Simulation summary

| Compound | Space group | Case | Functional | Remark | Result | experiment |
|---|---|---|---|---|---|---|
| orthorhombic perovskite strontium stannate | Pnma | La_Sr defect | r²SCAN with HSE06 band edges | further charges may be stable | donor level (+/0) above E_v 3.51 eV; donor level (+/0) below E_c 0.02 eV | - |
| Sr6CaZr(BO3)6 | R-3 | Li on Sr's site | HSE06 | further charges may be stable | acceptor level (0/−) above E_v 0.85 eV; acceptor level (0/−) below E_c 5.23 eV | - |
| wurtzite-derived magnesium germanium nitride | - | H_i defect | HSE06 | - | transition level (+/−) above E_v 3.31 eV; transition level (+/−) below E_c 0.83 eV | - |
| TlCd(NO2)3 | R3 | Cd on Tl's site | r²SCAN with HSE06 band edges | - | donor level (+/0) above E_v 2.59 eV; donor level (+/0) below E_c 1.26 eV; acceptor level (0/−) above E_v 2.78 eV; acceptor level (0/−) below E_c 1.07 eV | - |
| Li2Ti6O13 | C2/m | Cl on O's site, site 4i at 0.16 0 0.9 | HSE06 | further charges may be stable | donor level (+/0) above E_v 3.88 eV; donor level (+/0) below E_c 0.75 eV | - |
| Cu2InGaO4 | P-3m1 | Mg_Cu defect | HSE06 | - | donor level (+/0) above E_v 1.79 eV; donor level (+/0) below E_c 0.07 eV | - |
| Sc2Se3 (scandium(III) selenide) | Fddd | V_Se defect, site 16e at 0.37 0.12 0.12 | HSE06 | further charges may be stable | double donor level (2+/+) above E_v 1.40 eV; double donor level (2+/+) below E_c 0.06 eV; donor level (+/0) above E_v 1.44 eV; donor level (+/0) below E_c 0.02 eV | - |
| BeSnP2 | I-42d | Sb on Sn's site | r²SCAN with HSE06 band edges | - | donor level (+/0) above E_v 1.22 eV; donor level (+/0) below E_c 0.42 eV; acceptor level (0/−) above E_v 1.49 eV; acceptor level (0/−) below E_c 0.15 eV | - |
| RbNa2BO3 | Pmmn | V_B defect | r²SCAN with HSE06 band edges | further charges may be stable | triple acceptor level (2−/3−) above E_v 4.66 eV; triple acceptor level (2−/3−) below E_c 0.20 eV | - |
| hexagonal-diamond Ge | P63/mmc | In on Ge's site | r²SCAN with HSE06 band edges | - | acceptor level (0/−) above E_v 0.02 eV; acceptor level (0/−) below E_c 0.37 eV | Ge (Fd-3m): defect level above the valence band = 11.61 meV (for In, acceptor, ground state), defect level above the valence band = 0.01 eV (for In, acceptor, approximate value) |
| monoclinic zirconium dioxide | - | (Y_Zr–La_Zr) defect complex | HSE06 | the host may rearrange around La_Zr–Y_Zr(+1) | donor level (+/0) above E_v 0.46 eV; donor level (+/0) below E_c 4.75 eV | - |
| CuTiPSe5 | P-1 | Nb on Ti's site, site 2i at 0.23 0.5 0.5 | r²SCAN+rVV10 with HSE06 band edges | - | donor level (+/0) above E_v 0.14 eV; donor level (+/0) below E_c 0.79 eV | - |
| Sr2GeO4 (strontium orthogermanate) | Pna21 | Cl_O defect, site 4a at 0.14 0.33 0.61 | r²SCAN with HSE06 band edges | - | transition level (+/−) above E_v 4.10 eV; transition level (+/−) below E_c 1.37 eV | - |
| rock-salt aluminum nitride | - | Ni_Al defect | r²SCAN with HSE06 band edges | - | donor level (+/0) above E_v 1.33 eV; donor level (+/0) below E_c 4.73 eV; acceptor level (0/−) above E_v 1.54 eV; acceptor level (0/−) below E_c 4.52 eV; double acceptor level (−/2−) above E_v 4.60 eV; double acceptor level (−/2−) below E_c 1.45 eV | - |
| LiNbO3-type magnesium metastannate | - | N_O defect | r²SCAN with HSE06 band edges | - | triple donor level (3+/2+) above E_v 0.93 eV; triple donor level (3+/2+) below E_c 3.22 eV; acceptor level (0/−) above E_v 2.83 eV; acceptor level (0/−) below E_c 1.31 eV | - |
| alpha-ZnP2 | P43212 | Ge on P's site, site 8b at 0.18 0.7 0.44 | DD-RSH-CAM | - | donor level (+/0) above E_v 0.35 eV; donor level (+/0) below E_c 1.81 eV; acceptor level (0/−) above E_v 0.91 eV; acceptor level (0/−) below E_c 1.25 eV | - |
| Ba3CdTa2O9 | P-3m1 | Ba on Cd's site | HSE06 | - | transition level (2+/0) above E_v 1.28 eV; transition level (2+/0) below E_c 3.81 eV | - |
| Y3Au3Bi4 | I-43d | Y_i defect | r²SCAN+rVV10 with HSE06 band edges | further charges may be stable | triple donor level (3+/2+) above E_v 0.60 eV; triple donor level (3+/2+) below E_c 0.14 eV | - |
| B4C | Cm | As on C's site, site 2a at 0.2 0 0.99 | HSE06 | - | transition level (+/−) above E_v 3.19 eV; transition level (+/−) below E_c 0.60 eV | - |
| Ba3P6O6N8 | P-3 | V_O defect | DD-RSH-CAM | - | double donor level (2+/+) above E_v 1.42 eV; double donor level (2+/+) below E_c 6.02 eV; donor level (+/0) above E_v 1.94 eV; donor level (+/0) below E_c 5.49 eV | - |
| α-quartz GeO2 | P3121 | Ge vacancy | r2SCAN | v_Ge(-4) may not be converged; v_Ge can rearrange into a lower defect | transition level (2−/4−) above E_v 3.57 eV | - |
| Bi3TaO7 | P-1 | Sn_Bi defect, site 2i at 0.27 0.54 0.87 | r²SCAN with HSE06 band edges | - | transition level (+/−) above E_v 1.48 eV; transition level (+/−) below E_c 2.24 eV | - |
| Cd3ZnTe4 | I-42m | F_Te defect | r²SCAN+rVV10 with HSE06 band edges | - | transition level (+/−) above E_v 1.03 eV; transition level (+/−) below E_c 0.68 eV | - |
| SrCa5O6 | C2/m | H_i defect | DD-RSH-CAM | - | transition level (+/−) above E_v 4.83 eV; transition level (+/−) below E_c 2.08 eV | - |
| CdZnSe2 | Cm | Al_Zn defect, site 2a at 0.49 0 0.48 | r²SCAN+rVV10 with HSE06 band edges | - | donor level (+/0) above E_v 1.83 eV; donor level (+/0) below E_c 0.02 eV | - |
| InGeS3 | P-31m | interstitial H | DD-RSH-CAM | - | transition level (+/−) above E_v 1.79 eV; transition level (+/−) below E_c 0.42 eV | - |
| SnTe3O8 | Ia-3 | Sn_Te defect | HSE06 | further charges may be stable | acceptor level (0/−) above E_v 2.55 eV; acceptor level (0/−) below E_c 2.10 eV; double acceptor level (−/2−) above E_v 2.87 eV; double acceptor level (−/2−) below E_c 1.78 eV | - |
| AuAlTe2 | P42/m | N_Te defect | HSE06 | further charges may be stable | transition level (+/−) above E_v 0.71 eV; transition level (+/−) below E_c 1.71 eV | - |
| Rb2In2(Te4O10)(TeO3)2 | P-1 | Ba_Rb defect | HSE06 | - | transition level (+/−) above E_v 3.29 eV; transition level (+/−) below E_c 1.02 eV | - |
| LaGaOS2 | Pbcm | Zr_La defect | r²SCAN with HSE06 band edges | - | donor level (+/0) above E_v 1.94 eV; donor level (+/0) below E_c 1.10 eV; acceptor level (0/−) above E_v 2.41 eV; acceptor level (0/−) below E_c 0.63 eV | - |
| α-Si3N4 | P31c | interstitial C | r²SCAN with HSE06 band edges | - | double donor level (2+/+) above E_v 1.58 eV; double donor level (2+/+) below E_c 4.55 eV; donor level (+/0) above E_v 2.23 eV; donor level (+/0) below E_c 3.91 eV; transition level (0/2−) above E_v 3.19 eV; transition level (0/2−) below E_c 2.94 eV | - |
| Ag2BiSbSe4 | Imma | Sn_Sb defect | r²SCAN with HSE06 band edges | - | acceptor level (0/−) above E_v 0.00 eV; acceptor level (0/−) below E_c 0.66 eV | - |